First-principles data

Compound & Symmetry & System & Functional & Remark & Result \\
\hline
tetragonal Cs2SbICl5 & P4/mmm & (102) facet & DFT-r2SCAN & - & surface energy σ 0.11 J/m² \\
tetragonal BaTi5GaN2 & I4mm & - & DFT-r2SCAN & the magnetic order is undecided & maximum atomic magnetic moment μ_max 0.51 μ_B; saturation magnetization 0.01 T; abs((N_↑ − N_↓)/(N_↑ + N_↓)) at EF 1 %; magnetic energy difference ΔE = E_other − EFM (lowest-energy other order) -3 meV per magnetic atom \\
LaBiSnS5 & P21/m & - & r2SCAN+rVV10 & - & magnetization M 0.00 μB per atom \\
GaSbO4 & P-421m & - & DFT-r2SCAN & - & formation energy from the elements -1.78 eV/atom \\
cubic Mn3AlC & Pm-3m & - & DFT-r2SCAN & - & density ρ 5.46 g/cc; decomposition energy (negative if stable) -8 meV per atom; atomisation energy per atom 4.36 eV/atom; density of states at the Fermi level 0.52 per eV per atom \\
monoclinic AgHf2Se4 & C2/c & - & r2SCAN+rVV10 & - & calculated Eg 0.00 eV \\
cubic Ti6MnSb & Pm-3 & - & DFT-PBEsol & - & maximum atomic magnetic moment μ_max 2.33 μ_B; saturation magnetization 0.14 T; abs((N_↑ − N_↓)/(N_↑ + N_↓)) at EF 5 %; magnetic energy difference ΔE = E_other − EFM (lowest-energy other order) 60 meV per magnetic atom \\
triclinic KSr2Ni2O6 & P-1 & - & r2SCANh & the magnetic order is undecided & maximum atomic magnetic moment μ_max 0.85 μ_B; saturation magnetization 0.08 T; magnetic energy difference ΔE = E_other − EFM (lowest-energy other order) -1 meV per magnetic atom \\
triclinic Ag2InSbO6 & P-1 & - & r2SCAN+rVV10 & - & maximum atomic magnetic moment μ_max 0.25 μ_B; saturation magnetization 0.00 T; magnetic energy difference ΔE = E_other − EFM (lowest-energy other order) -16 meV per magnetic atom \\
monoclinic MnAl2 & C2/c & - & DFT-r2SCAN & - & shear modulus 72 GPa; Young's modulus E 173 GPa \\
trigonal Sn35Si32Bi10 & P3 & spin-unpolarized & DFT-r2SCAN & - & density ρ 5.21 g/cc; atomisation energy per atom 3.66 eV/atom; density of states at the Fermi level 0.019 per eV per atom \\
rhombohedral Ca4NiIr3O14 & R-3m & - & DFT-r2SCAN & - & density ρ 6.53 g/cc; decomposition energy (negative if stable) 20 meV per atom; atomisation energy per atom 5.14 eV/atom; density of states at the Fermi level 0.41 per eV per atom \\